Within r2SCAN+rVV10, the reaction ZrCl4* → Zr vacancy + ZrCl4(g) at a top Zr atom (originally bonded to 6 F) on ZrF₄ in the amorphous phase (1.39 nm² surface cell) (remark: not checked against measurements; a state may be metastable; one site of one small amorphous model) is found to have an energy cost of releasing the etch product from the surface into the gas phase of 1.47 eV.